The (111) surface plane of damiaoite (In₂Pt) (t_film = 18.7 Å) was studied in DFT-PBE, where its DOS within ~0.2 eV of EF equals 0.453 states/eV per atom.
A film, in (110) orientation, of NiRu (around 9 Å thick, {100} surface in the parent cubic setting, substitutional Al on the outermost Ru sites) was studied in revPBE, where its DOS within ~0.2 eV of EF equals 1.027 states/eV per atom.
The (001) surface plane of SnSTe in F4̄3m, cubic (t_film = 5.6 Å) was studied in DFT-PBE, where its DOS within ~0.2 eV of EF equals 0.381 states/eV per atom.
Within DFT-PBEsol, AlYSi in Cmcm, orthorhombic is found to have a DOS within ~0.2 eV of EF of 0.281 states/eV per atom.
ZrMgSb₂ in R3̄m, rhombohedral was studied in DFT-PBEsol, where its DOS within ~0.2 eV of EF equals 0.367 states/eV per atom and its Fermi velocity averaged over the Fermi surface equals 5.536 10⁵ m/s.
The (100) surface plane of orthorhombic PtSi (t_film = 11.2 Å) was studied in DFT-PBEsol, where its DOS within ~0.2 eV of EF equals 0.282 states/eV per atom.
The (010) surface plane of Pd₂Ag₃LiH₄ in Amm2, orthorhombic (t_film = 4.6 Å) was studied in DFT (r2SCAN), where its DOS within ~0.2 eV of EF equals 0.114 states/eV per atom.
Within DFT-PBEsol, the (001) surface of B20 AlPt in P213 (4.9 Å film) is found to have a DOS within ~0.2 eV of EF of 0.385 states/eV per atom.
Within DFT (r2SCAN), the (112̄0) surface plane of ZrNbN₂ in P6̄m2, hexagonal (t_film = 9.1 Å) is found to have a DOS within ~0.2 eV of EF of 0.493 states/eV per atom.
BiPdHf in I4mm, tetragonal was studied in r²SCAN+SOC, where its DOS within ~0.2 eV of EF equals 0.468 states/eV per atom and its Fermi velocity averaged over the Fermi surface equals 5.239 10⁵ m/s.
A film, in (0001) orientation, of Sc₂O₃ (around 7 angstroms thick, outermost oxygen swapped out for selenium) was studied in rSCAN, where its DOS within ~0.2 eV of EF equals 0.600 states/eV per atom.
The (11-20) surface of L11 NiCu in R-3m (6.2 Å film) was studied in DFT-PBE, where its DOS within ~0.2 eV of EF equals 1.200 states/eV per atom.
Within DFT-PBEsol, the (112̄0) surface plane of CuCo in P6̄m2, hexagonal (t_film = 7.5 Å) is found to have a DOS within ~0.2 eV of EF of 1.138 states/eV per atom, an electron spin polarization in an energy window around EF of -74.05 % and a largest single-site spin moment (m_max) of 1.868 μ_B.
Within DFT-PBEsol, the (110) surface of rock-salt YBi in Fm-3m (13.2 Å film) is found to have a DOS within ~0.2 eV of EF of 0.271 states/eV per atom.
The (110) surface plane of VTiSi₄ in F222, orthorhombic (t_film = 6.1 Å) was studied in WC, where its DOS within ~0.2 eV of EF equals 0.813 states/eV per atom.
The (112̄0) surface plane of WNbC in P3m1, trigonal (t_film = 6.2 Å) was studied in DFT-PBEsol, where its DOS within ~0.2 eV of EF equals 0.823 states/eV per atom.